Relaxed structures from a DFT study of interstitial H in amorphous In-Ge oxide (In:Ge = 5:1)

They can include metastable forms and reference structures, such as a clean host or a free molecule. Learned potentials proposed many of the starting structures, and made any amorphous part.

A periodic cell (Ge10HIn50O95, charge +1), relaxed in r2SCAN:
156
Lattice="12.6185 0 0 0 12.6185 0 0 0 12.6185" pbc="T T T"
In 1.908 6.244 0.009
O 11.095 2.855 0.083
O 11.163 9.618 0.138
O 4.794 1.265 0.295
In 4.576 8.38 0.307
O 2.984 12.03 0.258
O 8.732 4.645 0.357
In 7.917 6.787 0.614
O 6.686 8.455 0.837
In 7.542 10.403 0.948
O 0.393 12.27 1.047
In 5.063 5.087 1.152
In 11.178 7.777 1.167
O 6.006 11.823 1.155
In 12.426 1.75 1.274
O 3.628 6.709 1.28
In 11.206 11.3 1.362
O 11.161 5.574 1.527
In 6.323 1.235 1.804
O 1.995 1.894 1.782
O 8.445 1.883 1.87
O 1.384 5.35 2.03
O 6.042 3.377 2.093
O 9.207 11.172 2.056
O 4.496 9.18 2.239
In 8.036 4.024 2.342
O 6.898 5.994 2.268
O 0.296 7.858 2.317
In 2.215 12.364 2.281
O 9.5 7.825 2.506
Ge 12.366 5.107 2.683
O 1.832 10.316 2.737
O 3.786 4.303 2.868
O 11.378 0.746 3.009
O 12.528 3.329 2.962
In 6.142 7.915 3.09
O 7.236 9.702 3.142
O 11.617 10.128 3.175
In 9.29 0.469 3.34
In 2.018 3.204 3.423
In 2.857 6.35 3.374
Ge 0.646 9.147 3.402
Ge 3.445 9.716 3.543
O 7.21 0.113 3.559
O 5.043 1.504 3.572
In 9.303 9.682 3.599
O 3.835 11.561 3.556
Ge 4.964 3.265 3.741
O 9.23 4.639 3.841
O 4.812 6.636 4.013
O 2.348 8.298 4.015
In 5.982 11.116 4.045
O 11.786 5.999 4.069
O 1.763 0.845 4.181
In 9.678 6.592 4.288
O 6.279 3.866 4.735
In 12.429 1.42 4.772
O 8.868 1.972 4.787
O 4.824 9.429 4.752
O 9.58 11.457 4.829
O 1.653 4.984 4.855
O 7.537 7.116 4.918
O 3.492 2.834 4.95
O 0.49 9.579 5.133
In 11.576 10.92 5.232
In 3.634 0.608 5.305
In 6.926 1.406 5.252
O 9.644 8.461 5.389
In 5.968 5.817 5.517
In 9.68 3.652 5.638
O 5.406 12.146 5.749
O 11.711 3.08 5.817
In 12.473 5.602 5.991
O 7.395 9.94 6.09
O 12.135 12.604 6.201
O 10.21 5.694 6.317
Ge 7.835 8.248 6.311
In 2.653 3.978 6.508
O 5.441 1.944 6.592
O 4.235 5.413 6.58
O 1.341 2.323 6.81
O 0.002 7.504 6.845
O 3.03 10.558 6.767
In 1.46 9.013 6.904
In 4.914 9.557 6.869
In 8.837 11.239 6.899
O 7.835 0.424 6.962
O 6.159 7.736 7.05
O 3.311 8.056 7.203
O 10.783 10.319 7.151
O 6.824 5.038 7.432
In 10.761 8.209 7.386
H 7.716 4.565 7.479
O 3.461 0.276 7.643
Ge 12.415 2.78 7.616
O 8.916 3.512 7.652
In 5.761 0.11 7.785
O 12.13 4.571 7.839
O 1.901 5.654 7.85
Ge 3.465 6.45 7.784
O 8.707 7.892 7.825
In 5.695 3.33 8.056
O 0.844 10.74 8.089
O 11.156 1.641 8.166
O 3.598 3.462 8.338
Ge 2.543 11.351 8.348
In 11.737 12.052 8.263
O 5.898 10.733 8.362
In 8.888 1.521 8.57
In 10.045 5.064 8.591
O 9.504 12.063 8.832
In 2.48 1.735 8.912
In 6.53 6.716 8.928
O 6.666 1.596 9.047
O 10.963 6.939 9.148
O 4.446 6.311 9.244
O 0.644 2.655 9.255
O 3.304 9.995 9.384
In 0.353 5.889 9.456
O 1.044 8.066 9.556
O 2.105 12.45 9.725
O 8.309 5.734 9.809
O 10.44 9.484 10.01
O 5.758 3.957 10.074
In 9.116 7.857 10.191
O 7.045 8.307 10.164
O 11.307 4.505 10.329
O 9.616 2.107 10.449
In 3.697 4.499 10.356
Ge 2.291 9.023 10.426
In 6.293 10.307 10.356
O 11.877 12.382 10.36
In 11.752 2.154 10.612
O 3.613 2.256 10.62
O 1.791 5.246 10.788
In 5.679 1.77 10.915
In 9.923 11.395 10.854
O 5.426 12.311 10.857
In 12.103 8.758 11.021
In 7.412 4.417 11.273
O 1.163 10.028 11.357
O 8.021 10.707 11.536
O 3.043 7.908 11.554
In 1.091 12.14 11.563
O 0.878 1.677 11.917
O 4.896 10.159 11.952
O 7.242 2.463 12.062
O 12.511 6.958 12.121
O 9.675 7.107 12.137
In 10.721 5.032 12.209
O 6.225 5.896 12.181
In 9.199 1.818 12.495
O 3.571 4.277 12.513
Ge 4.72 11.939 12.47
In 2.883 2.264 12.564
O 10.209 12.606 12.564

A periodic cell (Ge10HIn50O95, charge +1), relaxed in HSE06:
156
Lattice="12.6185 0 0 0 12.6185 0 0 0 12.6185" pbc="T T T"
In 1.903 6.295 0.002
O 11.09 2.82 0.076
O 11.166 9.599 0.178
O 4.817 1.267 0.293
O 8.724 4.632 0.348
In 4.564 8.412 0.326
O 3 12.045 0.258
In 7.887 6.783 0.568
O 6.691 8.466 0.83
In 7.543 10.413 0.941
In 5.062 5.079 1.136
O 0.38 12.281 1.052
In 11.174 7.76 1.178
O 6.018 11.831 1.15
In 12.441 1.758 1.28
O 3.65 6.708 1.251
In 11.2 11.295 1.355
O 11.197 5.562 1.502
In 6.318 1.235 1.824
O 2.017 1.881 1.782
O 8.427 1.872 1.854
O 1.402 5.418 2.022
O 6.049 3.391 2.101
O 9.204 11.16 2.059
O 6.904 6.007 2.235
In 8.039 4.027 2.324
O 4.508 9.173 2.259
In 2.216 12.36 2.276
O 0.259 7.87 2.356
O 9.528 7.827 2.537
Ge 12.4 5.123 2.668
O 1.843 10.322 2.739
O 12.583 3.351 2.916
O 3.782 4.3 2.873
O 11.362 0.791 3.015
In 6.163 7.903 3.072
O 7.231 9.694 3.158
O 11.637 10.167 3.186
In 9.283 0.471 3.34
In 2.034 3.182 3.432
In 2.874 6.359 3.361
Ge 0.648 9.168 3.402
Ge 3.45 9.721 3.549
O 3.836 11.562 3.548
O 7.208 0.098 3.566
O 5.066 1.529 3.584
In 9.299 9.678 3.598
Ge 4.971 3.285 3.747
O 9.196 4.636 3.845
O 4.819 6.651 3.999
O 2.356 8.303 3.989
O 11.776 5.957 4.062
In 5.978 11.106 4.057
O 1.769 0.863 4.184
In 9.677 6.579 4.288
O 6.251 3.907 4.748
In 12.426 1.389 4.778
O 8.849 1.972 4.782
O 4.803 9.454 4.779
O 9.589 11.448 4.823
O 1.648 4.978 4.861
O 7.526 7.111 4.934
O 3.498 2.84 4.956
O 0.506 9.584 5.131
In 11.573 10.894 5.244
In 3.644 0.631 5.304
In 6.928 1.382 5.259
O 9.632 8.45 5.381
In 5.943 5.838 5.527
In 9.689 3.642 5.625
O 5.405 12.171 5.736
O 11.709 3.046 5.808
In 12.473 5.608 5.985
O 7.412 9.938 6.117
O 12.137 12.575 6.194
O 10.226 5.679 6.296
Ge 7.832 8.245 6.311
In 2.651 3.991 6.508
O 5.463 1.944 6.593
O 4.202 5.451 6.571
O 1.347 2.345 6.83
O 0 7.513 6.825
O 3.026 10.552 6.791
In 1.451 9.025 6.91
In 4.888 9.54 6.892
In 8.854 11.238 6.886
O 7.843 0.408 6.966
O 6.155 7.744 7.059
O 10.779 10.297 7.152
O 3.287 8.063 7.262
O 6.798 5.029 7.444
In 10.751 8.183 7.357
H 7.691 4.582 7.475
O 3.455 0.279 7.641
Ge 12.411 2.777 7.612
O 8.935 3.511 7.643
In 5.763 0.102 7.775
O 12.129 4.563 7.829
Ge 3.453 6.449 7.811
O 8.708 7.865 7.807
O 1.897 5.654 7.881
O 11.163 1.625 8.139
In 5.692 3.313 8.066
O 0.841 10.749 8.084
O 3.601 3.468 8.333
In 11.74 12.051 8.261
O 5.86 10.733 8.373
Ge 2.535 11.362 8.352
In 8.9 1.518 8.561
In 10.052 5.053 8.586
O 9.519 12.058 8.816
In 2.475 1.746 8.905
In 6.534 6.724 8.924
O 6.664 1.579 9.037
O 10.95 6.926 9.12
O 4.461 6.293 9.245
O 0.627 2.64 9.257
O 3.27 10.018 9.405
In 0.349 5.886 9.475
O 1.021 8.075 9.594
O 2.083 12.469 9.71
O 8.302 5.718 9.8
O 5.75 3.927 10.077
O 7.071 8.31 10.143
O 10.43 9.472 10.057
In 9.131 7.833 10.181
O 11.309 4.528 10.34
O 9.643 2.074 10.437
In 3.699 4.484 10.365
Ge 2.263 9.046 10.437
In 6.297 10.306 10.356
O 11.874 12.384 10.357
In 11.759 2.124 10.615
O 3.611 2.243 10.615
O 1.814 5.28 10.799
In 9.905 11.396 10.832
In 5.682 1.76 10.906
O 5.432 12.312 10.866
In 12.098 8.781 11.058
In 7.408 4.403 11.255
O 1.144 10.059 11.36
O 8.007 10.721 11.532
O 3.026 7.961 11.579
In 1.091 12.159 11.558
O 0.887 1.676 11.929
O 7.27 2.454 12.008
O 4.915 10.168 11.959
O 12.526 6.999 12.138
O 9.659 7.088 12.136
In 10.696 4.998 12.217
O 6.231 5.867 12.167
In 9.199 1.79 12.483
O 3.601 4.241 12.505
Ge 4.734 11.947 12.473
In 2.903 2.248 12.565
O 10.179 12.572 12.552

A periodic cell (Ge10HIn50O95, charge +1), relaxed in r2SCAN:
156
Lattice="12.6185 0 0 0 12.6185 0 0 0 12.6185" pbc="T T T"
O 11.061 2.896 0.133
O 11.093 9.676 0.116
O 2.97 12.092 0.23
O 4.786 1.281 0.269
In 4.585 8.335 0.282
O 8.679 4.639 0.419
In 7.917 6.782 0.699
O 6.67 8.444 0.838
In 7.492 10.391 0.961
In 11.197 7.798 1.076
O 5.97 11.822 1.135
O 0.395 12.267 1.054
In 5.005 5.085 1.167
In 12.399 1.742 1.262
O 3.572 6.71 1.261
In 11.185 11.337 1.368
O 11.205 5.613 1.488
In 6.28 1.224 1.798
O 1.954 1.902 1.757
O 8.399 1.866 1.88
O 1.366 5.353 2.035
O 9.17 11.186 2.037
O 5.984 3.364 2.073
O 4.471 9.163 2.218
O 6.872 5.976 2.311
O 0.268 7.873 2.29
In 2.208 12.365 2.268
In 7.969 4.003 2.397
O 9.495 7.814 2.456
Ge 12.352 5.104 2.682
O 1.813 10.324 2.749
O 3.725 4.271 2.877
O 11.32 0.72 2.952
O 12.483 3.318 2.969
In 6.108 7.908 3.119
O 7.222 9.698 3.13
O 11.602 10.15 3.169
In 9.234 0.444 3.328
In 2.837 6.334 3.375
Ge 0.617 9.149 3.384
O 4.914 1.474 3.494
In 1.968 3.163 3.458
Ge 3.43 9.708 3.526
O 7.151 0.142 3.587
In 9.303 9.666 3.568
O 3.816 11.559 3.556
Ge 4.916 3.228 3.724
O 9.229 4.616 3.846
O 4.802 6.579 3.99
O 2.328 8.29 4.008
O 11.772 5.994 4.072
In 6.001 11.095 4.097
O 1.704 0.866 4.18
In 9.658 6.582 4.263
In 12.327 1.327 4.723
O 6.266 3.805 4.689
O 4.804 9.418 4.739
O 8.891 1.952 4.785
O 9.57 11.443 4.811
O 1.593 4.917 4.885
O 7.505 7.129 4.875
O 3.474 2.801 4.982
O 0.439 9.526 5.126
In 3.633 0.577 5.253
In 6.951 1.427 5.293
O 9.653 8.445 5.35
In 11.546 10.88 5.269
In 5.96 5.774 5.54
In 9.652 3.641 5.664
O 5.392 12.153 5.765
O 11.698 2.937 5.885
In 12.462 5.617 6.01
O 7.413 9.972 6.022
O 12.012 12.605 6.243
O 10.214 5.651 6.309
Ge 7.772 8.261 6.265
O 4.088 5.554 6.443
In 2.689 3.993 6.531
O 5.494 1.966 6.635
O 3.009 10.597 6.717
O 12.592 7.491 6.911
In 1.441 9 6.886
In 4.875 9.595 6.872
In 8.848 11.236 6.898
O 7.846 0.4 6.989
O 1.416 2.322 7
O 6.1 7.825 6.987
O 10.75 10.28 7.174
O 3.277 8.127 7.326
O 6.783 5.138 7.386
In 10.687 8.175 7.373
Ge 12.435 2.797 7.587
O 3.513 0.258 7.681
O 9.144 3.296 7.689
In 5.767 0.125 7.805
Ge 3.433 6.478 7.783
O 8.631 7.845 7.764
O 12.123 4.536 7.854
O 1.866 5.683 7.882
In 5.88 3.411 8.043
O 0.845 10.713 8.007
O 3.717 3.504 8.322
O 5.94 10.735 8.343
Ge 2.512 11.381 8.309
In 11.778 11.957 8.355
O 11.583 1.576 8.537
In 9.963 5.013 8.559
In 8.857 1.46 8.666
In 6.563 6.699 8.801
In 2.577 1.764 8.879
O 9.577 12.081 8.862
O 6.702 1.591 9.075
O 10.897 6.872 9.081
O 4.452 6.299 9.206
In 0.292 6.124 9.442
O 3.311 10.114 9.4
O 0.891 2.974 9.485
O 1.049 8.218 9.529
O 1.872 12.532 9.597
O 8.321 5.69 9.848
H 1.199 3.805 9.934
O 10.331 9.368 9.982
O 5.773 3.927 10.112
O 7.01 8.255 10.127
In 9.081 7.76 10.225
In 3.744 4.547 10.334
In 6.253 10.256 10.336
O 11.298 4.548 10.367
Ge 2.377 9.037 10.433
O 11.941 11.56 10.442
O 9.661 2.111 10.48
O 3.604 2.267 10.627
In 11.757 2.41 10.653
O 1.721 5.214 10.703
O 5.39 12.309 10.825
In 5.678 1.777 10.915
In 9.864 11.28 10.897
In 12.152 9.084 10.976
In 7.374 4.439 11.326
O 3.15 7.811 11.425
O 1.381 9.986 11.538
O 7.951 10.697 11.547
In 1.088 12.1 11.561
O 0.78 1.636 11.877
O 4.852 10.146 11.939
O 12.561 7.115 12.013
O 7.253 2.451 12.058
In 10.621 5.032 12.232
O 6.187 5.911 12.238
O 9.653 7.069 12.173
Ge 4.703 11.938 12.44
O 10.241 0.005 12.518
In 9.188 1.8 12.512
O 3.504 4.305 12.481
In 2.864 2.259 12.552
In 1.87 6.257 12.579

A periodic cell (Ge10HIn50O95, charge +1), relaxed in HSE06:
156
Lattice="12.6185 0 0 0 12.6185 0 0 0 12.6185" pbc="T T T"
O 11.054 2.871 0.121
O 11.096 9.66 0.146
O 2.989 12.122 0.218
O 4.826 1.281 0.272
In 4.583 8.372 0.301
O 8.672 4.631 0.417
In 7.894 6.775 0.663
O 6.676 8.45 0.827
In 7.495 10.394 0.955
In 5.018 5.07 1.144
In 11.189 7.788 1.084
O 5.985 11.823 1.13
O 0.378 12.278 1.056
O 3.606 6.706 1.234
In 12.416 1.757 1.258
In 11.172 11.335 1.359
O 11.248 5.612 1.459
In 6.275 1.211 1.831
O 1.979 1.891 1.756
O 8.377 1.846 1.855
O 1.39 5.428 2.038
O 9.164 11.169 2.045
O 5.994 3.37 2.091
O 4.491 9.148 2.243
In 2.205 12.356 2.246
O 6.866 5.985 2.281
O 0.231 7.889 2.324
In 7.974 3.998 2.375
O 9.512 7.807 2.476
Ge 12.385 5.13 2.671
O 1.837 10.319 2.709
O 11.299 0.757 2.943
O 12.537 3.348 2.909
O 3.726 4.28 2.883
In 6.131 7.886 3.111
O 7.221 9.678 3.143
O 11.617 10.182 3.175
In 9.221 0.442 3.325
In 2.866 6.358 3.353
Ge 0.627 9.18 3.371
O 4.95 1.504 3.526
In 1.979 3.163 3.456
Ge 3.441 9.719 3.527
O 3.814 11.564 3.545
O 7.148 0.112 3.598
In 9.303 9.655 3.562
Ge 4.921 3.257 3.736
O 9.194 4.616 3.846
O 4.804 6.606 4.006
O 2.336 8.303 3.977
O 11.758 5.955 4.068
In 6.023 11.064 4.143
O 1.71 0.86 4.168
In 9.655 6.569 4.265
In 12.336 1.263 4.705
O 6.226 3.855 4.719
O 8.845 1.956 4.766
O 4.78 9.447 4.77
O 9.575 11.434 4.803
O 1.575 4.9 4.904
O 7.494 7.122 4.898
O 3.464 2.804 4.978
O 0.499 9.594 5.104
In 3.645 0.591 5.209
In 6.935 1.4 5.301
O 9.645 8.434 5.338
In 11.535 10.849 5.278
In 9.65 3.623 5.643
In 5.927 5.797 5.571
O 11.674 2.865 5.842
O 5.384 12.185 5.752
In 12.465 5.636 6.01
O 7.429 9.971 6.038
O 12.005 12.575 6.233
O 10.221 5.624 6.293
Ge 7.773 8.261 6.268
In 2.675 3.995 6.533
O 4.045 5.575 6.463
O 5.5 1.969 6.639
O 12.58 7.535 6.83
O 3.013 10.597 6.752
In 1.439 9.028 6.878
In 4.843 9.569 6.904
In 8.86 11.243 6.883
O 7.836 0.383 6.992
O 1.413 2.335 7.013
O 6.103 7.837 7.003
O 10.742 10.265 7.173
O 6.731 5.142 7.411
O 3.246 8.124 7.363
In 10.686 8.164 7.358
Ge 12.406 2.769 7.521
O 3.509 0.26 7.715
O 9.183 3.277 7.679
In 5.747 0.12 7.8
O 12.114 4.493 7.818
Ge 3.395 6.475 7.816
O 8.645 7.838 7.75
O 1.826 5.699 7.917
In 5.843 3.408 8.044
O 0.847 10.725 8.008
O 3.693 3.514 8.328
Ge 2.51 11.394 8.326
O 5.899 10.735 8.355
In 11.781 11.956 8.355
O 11.639 1.563 8.534
In 9.986 5.001 8.538
In 8.836 1.458 8.667
In 6.541 6.697 8.808
O 9.583 12.085 8.842
In 2.555 1.773 8.891
O 10.922 6.854 9.047
O 6.693 1.585 9.061
O 4.431 6.293 9.221
O 3.28 10.129 9.424
O 0.916 3.001 9.536
In 0.295 6.115 9.499
O 1.027 8.221 9.567
O 1.849 12.542 9.6
O 8.339 5.677 9.827
H 1.232 3.807 9.999
O 10.322 9.345 10.017
O 5.768 3.918 10.105
O 7.024 8.248 10.107
In 9.087 7.733 10.212
In 6.26 10.252 10.335
In 3.748 4.53 10.352
O 11.305 4.563 10.384
Ge 2.346 9.06 10.448
O 11.921 11.557 10.438
O 9.704 2.066 10.461
O 3.618 2.242 10.625
In 11.778 2.424 10.635
O 1.749 5.25 10.754
O 5.415 12.312 10.836
In 5.691 1.773 10.909
In 9.848 11.275 10.869
In 12.139 9.096 11.004
In 7.384 4.434 11.294
O 3.133 7.869 11.461
O 1.356 10.017 11.543
O 7.947 10.687 11.54
In 1.067 12.117 11.554
O 0.781 1.633 11.889
O 4.87 10.16 11.943
O 7.3 2.458 11.984
O 12.575 7.157 12.028
In 10.6 5.001 12.246
O 6.208 5.883 12.22
O 9.64 7.047 12.168
Ge 4.724 11.95 12.44
In 9.197 1.773 12.49
O 3.558 4.25 12.479
O 10.193 12.579 12.511
In 2.893 2.229 12.554
In 1.867 6.325 12.588

A periodic cell (Ge10HIn50O95, charge +1), relaxed in r2SCAN:
156
Lattice="12.6185 0 0 0 12.6185 0 0 0 12.6185" pbc="T T T"
O 11.043 2.807 0.087
O 7.397 8.423 0.15
O 11.185 9.491 0.144
O 10.281 12.582 0.067
O 4.804 1.291 0.244
O 3.053 11.962 0.174
O 8.616 4.754 0.483
In 7.585 10.413 0.79
O 6.156 11.899 1.006
O 0.442 12.172 1.008
In 8.327 6.815 1.09
In 12.377 1.618 1.213
In 4.962 5.147 1.239
In 11.373 7.688 1.207
O 3.385 6.665 1.438
In 11.251 11.188 1.36
O 11.153 5.473 1.521
H 3.745 7.64 1.551
O 1.973 1.824 1.735
In 6.274 1.238 1.797
O 8.382 1.859 1.856
O 4.484 8.78 1.941
O 5.99 3.399 2.026
O 9.203 11.091 2.004
O 1.309 5.123 2.108
O 6.76 6.097 2.219
In 2.264 12.302 2.213
In 7.965 3.951 2.432
O 0.361 7.678 2.484
O 9.604 7.727 2.541
O 1.86 10.215 2.563
Ge 12.281 4.938 2.731
O 3.717 4.222 2.828
O 11.375 0.611 2.949
O 7.151 9.602 2.87
O 12.433 3.15 3.019
O 11.669 10.002 3.139
O 3.994 11.377 3.148
In 5.994 7.859 3.233
Ge 3.525 9.603 3.209
In 9.293 0.421 3.284
In 1.954 3.137 3.374
Ge 0.737 9.092 3.404
O 4.995 1.472 3.521
In 2.71 6.232 3.536
In 9.194 9.635 3.538
O 7.208 0.102 3.557
Ge 4.9 3.226 3.708
O 9.111 4.66 3.915
O 2.441 8.284 3.935
O 4.747 6.413 3.997
In 6.008 11.097 3.985
O 11.702 5.832 4.12
O 1.783 0.762 4.155
In 9.68 6.568 4.429
O 4.858 9.356 4.539
O 6.299 3.78 4.624
In 12.381 1.345 4.717
O 8.907 1.986 4.697
O 9.605 11.415 4.74
O 7.478 7.124 4.84
O 3.45 2.832 4.927
O 1.569 4.949 4.907
O 0.612 9.589 5.111
In 6.949 1.488 5.179
In 11.561 10.763 5.193
O 9.558 8.5 5.31
In 3.554 0.676 5.398
In 6.001 5.722 5.526
In 9.66 3.622 5.717
O 5.231 12.064 5.676
O 7.378 10.007 5.84
O 11.686 2.957 5.861
In 12.417 5.682 6.073
O 12.107 12.502 6.115
Ge 7.815 8.313 6.193
O 10.16 5.643 6.387
O 5.465 1.992 6.537
In 2.657 3.982 6.525
O 4.157 5.467 6.454
In 4.86 9.636 6.704
O 7.803 0.422 6.847
O 1.389 2.297 6.848
O 2.993 10.598 6.788
In 8.825 11.239 6.765
O 12.462 7.6 6.921
O 6.115 7.897 6.916
In 1.405 9.015 6.968
O 3.289 8.11 7.149
O 10.778 10.266 7.117
O 6.819 5.155 7.368
Ge 12.435 2.763 7.62
In 5.748 0.185 7.677
O 3.473 0.316 7.659
O 8.996 3.382 7.729
Ge 3.515 6.503 7.713
O 12.142 4.542 7.846
O 1.925 5.721 7.763
O 8.586 7.951 7.764
In 10.687 8.308 7.892
In 5.883 3.43 8.013
O 0.856 10.737 8.147
O 11.238 1.573 8.235
O 5.951 10.804 8.181
In 11.75 12.02 8.177
O 3.709 3.484 8.303
Ge 2.56 11.366 8.383
In 8.884 1.455 8.521
In 9.897 5.095 8.647
In 6.679 6.801 8.693
O 9.507 11.997 8.651
In 2.512 1.794 8.923
O 6.682 1.613 9.001
O 4.503 6.359 9.158
O 0.664 2.697 9.281
In 0.463 5.931 9.309
O 11.138 6.749 9.278
O 1.123 8.082 9.538
O 3.352 10.048 9.454
O 2.137 12.489 9.734
O 8.256 5.969 9.938
O 10.37 9.309 9.953
O 5.793 3.989 10.098
O 6.653 8.368 10.147
In 6.272 10.52 10.161
O 10.827 4.133 10.339
In 3.754 4.564 10.299
O 11.932 12.251 10.31
O 9.625 1.358 10.502
Ge 2.362 8.996 10.468
In 11.719 2.069 10.555
O 3.631 2.336 10.628
O 1.804 5.235 10.688
In 9.928 11.697 10.757
O 5.42 12.391 10.79
In 5.728 1.871 10.891
In 8.717 8.32 10.886
In 12.084 8.653 10.998
O 8.161 10.611 11.278
In 7.317 4.68 11.355
O 1.177 9.932 11.397
O 3.249 7.871 11.497
In 1.123 12.06 11.538
O 0.839 1.617 11.889
O 7.346 2.63 11.943
In 5.34 8.054 11.931
O 5.208 10.151 11.959
O 5.846 6.035 12.145
In 10.658 4.976 12.18
O 0.008 6.91 12.162
O 9.842 7.048 12.217
Ge 4.781 11.94 12.415
In 9.181 1.79 12.51
In 2.848 2.292 12.531
O 3.465 4.36 12.527
In 1.935 6.129 12.59

A periodic cell (Ge10HIn50O95, charge +1), relaxed in HSE06:
156
Lattice="12.6185 0 0 0 12.6185 0 0 0 12.6185" pbc="T T T"
O 11.015 2.776 0.099
O 10.234 12.545 0.054
O 4.815 1.296 0.236
O 7.412 8.458 0.162
O 11.165 9.49 0.163
O 3.066 11.975 0.173
O 8.585 4.753 0.5
In 7.584 10.431 0.812
O 6.152 11.9 0.991
O 0.428 12.191 1.007
In 8.29 6.815 1.093
In 12.383 1.635 1.222
In 4.968 5.162 1.225
In 11.361 7.673 1.198
O 3.399 6.677 1.426
In 11.241 11.193 1.358
O 11.203 5.464 1.478
H 3.752 7.645 1.553
O 1.99 1.829 1.73
In 6.26 1.238 1.798
O 8.362 1.831 1.837
O 6.003 3.418 2.019
O 4.468 8.788 1.979
O 9.2 11.077 2.015
O 1.335 5.161 2.14
O 6.711 6.149 2.213
In 2.263 12.304 2.204
In 7.979 3.907 2.426
O 0.307 7.7 2.513
O 9.587 7.711 2.53
O 1.849 10.235 2.591
Ge 12.303 4.952 2.719
O 3.732 4.242 2.821
O 11.349 0.646 2.948
O 7.132 9.611 2.897
O 12.47 3.168 2.984
O 11.675 10.044 3.146
O 3.985 11.377 3.14
Ge 3.509 9.612 3.227
In 9.275 0.416 3.301
In 5.969 7.871 3.259
In 1.968 3.161 3.354
Ge 0.717 9.11 3.404
O 7.194 0.087 3.548
O 5.013 1.505 3.516
In 2.715 6.25 3.546
In 9.173 9.623 3.532
Ge 4.908 3.251 3.698
O 9.101 4.648 3.893
O 2.423 8.295 3.924
O 4.726 6.446 4.049
In 5.978 11.105 3.991
O 11.687 5.808 4.105
O 1.792 0.764 4.151
In 9.665 6.549 4.416
O 6.28 3.802 4.627
O 4.838 9.383 4.571
In 12.397 1.3 4.71
O 8.849 1.994 4.677
O 9.593 11.402 4.742
O 3.441 2.855 4.909
O 1.568 4.983 4.928
O 7.462 7.116 4.861
O 0.581 9.559 5.117
In 6.912 1.461 5.177
In 11.533 10.725 5.209
O 9.543 8.485 5.275
In 3.546 0.723 5.409
In 5.994 5.716 5.54
O 5.241 12.146 5.645
In 9.676 3.597 5.689
O 11.68 2.893 5.84
O 7.386 9.991 5.888
In 12.397 5.701 6.061
O 12.1 12.464 6.099
Ge 7.827 8.299 6.199
O 10.17 5.608 6.348
O 5.461 2.007 6.546
In 2.643 3.999 6.524
O 4.162 5.457 6.483
In 4.861 9.591 6.74
O 7.796 0.416 6.848
O 1.401 2.303 6.841
O 3.02 10.579 6.798
In 8.825 11.242 6.761
O 12.481 7.596 6.947
O 6.136 7.891 6.952
In 1.421 9.016 6.95
O 10.758 10.245 7.13
O 3.289 8.097 7.185
O 6.8 5.131 7.375
O 3.458 0.313 7.647
Ge 12.441 2.746 7.597
In 5.74 0.19 7.666
O 9.05 3.356 7.707
Ge 3.538 6.492 7.743
O 8.618 7.905 7.742
O 12.172 4.522 7.807
O 1.954 5.719 7.802
In 10.702 8.295 7.927
In 5.85 3.432 8.026
O 0.867 10.741 8.114
O 11.262 1.55 8.221
O 5.913 10.817 8.196
In 11.756 12.013 8.167
O 3.687 3.477 8.306
Ge 2.562 11.364 8.372
In 8.88 1.451 8.511
In 9.912 5.051 8.649
O 9.51 12.001 8.639
In 6.734 6.779 8.698
In 2.505 1.788 8.919
O 6.672 1.612 8.992
O 4.536 6.343 9.172
O 11.138 6.693 9.236
O 0.661 2.679 9.266
In 0.469 5.949 9.293
O 3.339 10.057 9.447
O 1.113 8.102 9.581
O 2.129 12.487 9.717
O 8.253 5.85 9.905
O 10.41 9.273 9.969
O 5.756 3.96 10.118
O 6.724 8.364 10.148
In 6.295 10.526 10.159
In 3.728 4.546 10.291
O 11.934 12.226 10.3
O 10.848 4.125 10.361
O 9.645 1.361 10.485
In 11.725 2.085 10.545
Ge 2.37 9.015 10.473
O 3.614 2.321 10.63
O 1.802 5.267 10.689
In 9.929 11.728 10.737
O 5.441 12.389 10.799
In 5.722 1.865 10.885
In 8.754 8.399 10.956
In 12.127 8.71 11.042
In 7.3 4.655 11.344
O 8.177 10.62 11.272
O 1.211 9.97 11.41
O 3.279 7.895 11.481
In 1.125 12.09 11.531
O 0.831 1.629 11.897
O 7.369 2.614 11.903
In 5.374 8.052 11.886
O 5.216 10.146 11.935
In 10.589 4.932 12.197
O 5.887 6.051 12.151
O 0.061 7.002 12.194
O 9.813 7.026 12.224
Ge 4.787 11.935 12.406
In 9.175 1.755 12.499
In 2.859 2.303 12.534
O 3.473 4.367 12.516
In 1.959 6.182 12.567
